{"formula": "cubic IrMgRuSn", "sg": "F-43m, cubic", "xc": "HSE06 hybrid DFT", "density of states within about 0.2 eV of the Fermi energy [states/eV per atom]": 0.216, "⟨v_F⟩ [10⁵ m/s]": 11.24}
{"formula": "trigonal ordered GaTe0.5Se0.5", "sg": "P3m1, trigonal", "xc": "r2SCAN+D3(BJ)", "effective mass of electrons [m_e]": 0.13}
{"formula": "trigonal Cu2GeSe4Sr", "sg": "P3_221, trigonal", "case": "with the lattice vectors of SrCu2GeS4", "xc": "r2SCAN meta-GGA", "median photon energy of the optical transitions [eV]": 4.801}
{"formula": "Ruddlesden–Popper O7Sr3Ti2", "case": "(110) in-plane biaxial strain of -3%", "xc": "r2SCAN meta-GGA", "computed direct band gap [eV]": 2.572}
{"formula": "Pb3SnS3Se", "sg": "R3m", "xc": "rSCAN", "atomic volume [A^3/atom]": 26.6}
{"formula": "hexagonal F3Sb", "sg": "P6_3/mmc, hexagonal", "xc": "AM05", "median photon energy of the optical transitions [eV]": 6.483}
{"formula": "orthorhombic ordered LaTiHf0.5Zr0.5Pt2", "sg": "C222, orthorhombic", "xc": "HSE06 hybrid DFT", "elastic Debye temperature θ_D [K]": 231.1}
{"formula": "monoclinic C4Cl2F6Te", "sg": "C2/c, monoclinic", "xc": "HSE06+D3(BJ)", "atomic volume [A^3/atom]": 17.4}
{"formula": "Ti4AlC2O", "sg": "P-6m2", "xc": "HISS", "bulk modulus B [GPa]": 197}
{"formula": "tetragonal As3GeNb2", "sg": "P-4m2, tetragonal", "xc": "DFT-LDA", "atomic volume [A^3/atom]": 16.7}
{"formula": "Cu2BiBSe4", "sg": "Ama2", "xc": "r2SCAN meta-GGA", "atomic volume [A^3/atom]": 22.1}
{"formula": "monoclinic BeHg9Mg2S6Te6", "sg": "Cm, monoclinic", "xc": "DFT (PBEsol)", "formation enthalpy [eV/atom]": -0.30}
{"formula": "triclinic AlGaSe3TeZn", "sg": "P1, triclinic", "xc": "HSE06 hybrid DFT", "remark": "doubtful", "effective mass of electrons [m_e]": 0.19}
{"formula": "hexagonal ordered NaSe0.5S0.5", "sg": "P6_3mc, hexagonal", "case": "(10-10) in-plane biaxial strain of +1.6%", "xc": "HSE06 hybrid DFT", "atomic volume [A^3/atom]": 24.4}
{"formula": "trigonal O8SrTiV2", "sg": "P-3m1, trigonal", "case": "relaxed from P-3m1", "xc": "DFT (PBEsol)", "computed bandgap [eV]": 2.28}
{"formula": "tetragonal BaS6Ta4", "sg": "P4/mmm, tetragonal", "xc": "LAK", "remark": "doubtful: it includes the strain energy of another functional's geometry", "formation enthalpy [eV/atom]": -1.17}